Crystal & Symmetry & Case & Functional & Remark & on-site spring constant k_min of hydrogen in the most compliant direction [eV/Å²] & Middle eigenvalue of the on-site force-constant matrix of H [eV/Å²] & on-site IFC of H (stiffest axis) [eV/Å²] \\
\hline
wurtzite BeO & P63mc & H on O's site, charge +1 & hybrid DFT (HSE06) & - & 3.9 & 4.5 & 4.5 \\
β-Si3N4 & P63/m & interstitial H, charge +1 & DFT (PBEsol) & - & 6.4 & 6.4 & 15.1 \\
zinc-blende AlSb & - & H atom occupying a Sb lattice site, -2 charge state, H relaxes to an interstitial-like position next to the vacated site & hybrid DFT (HSE06) & from a small supercell, whose images affect the defect strongly; rough, as an atom is too loosely held to be harmonic & 0.8 & 0.8 & 10.2 \\
sapphire (Al2O3) & - & H atom occupying an O lattice site, -1 charge state, H relaxes to an interstitial-like position next to the vacated site & DFT (r2SCAN) & - & 4.5 & 6.7 & 16.3 \\
zinc-blende GaSb & F-43m & H on Sb's site, charge -2, H relaxed off the site, like an interstitial beside a vacancy & DFT (r2SCAN) & rough, as an atom is too loosely held to be harmonic & 0.8 & 1.7 & 10.0 \\
BN & F-43m, cubic & H interstitial, charge state +1 & hybrid DFT (HSE06) & from a small supercell, whose images affect the defect strongly; rough, as an atom is too loosely held to be harmonic & 1.9 & 7.7 & 42.2 \\
zinc-blende AlAs & F-43m & interstitial H, charge +1 & hybrid DFT (HSE06) & rough, as an atom is too loosely held to be harmonic & 0.3 & 0.3 & 16.9 \\
zinc-blende GaAs & F-43m, cubic & H interstitial, charge state -1 & hybrid DFT (HSE06) & from a small supercell, whose images affect the defect strongly & 2.1 & 2.1 & 8.2 \\
C & Fd-3m, cubic & H interstitial, electrically neutral, paramagnetic with 1 unpaired e⁻ & hybrid DFT (HSE06) & from a small supercell, whose images affect the defect strongly & 3.9 & 3.9 & 26.3 \\
monoclinic ZrO2 & - & H interstitial, charge state +1 & DFT (r2SCAN) & - & 2.0 & 2.9 & 43.2 \\
Ge-I & - & H interstitial, charge state +1 & DFT (r2SCAN) & rough, as an atom is too loosely held to be harmonic & 0.5 & 0.5 & 13.8 \\
B3 AlP & - & H interstitial, charge state +1 & DFT (r2SCAN) & rough, as an atom is too loosely held to be harmonic & 0.3 & 0.3 & 20.5 \\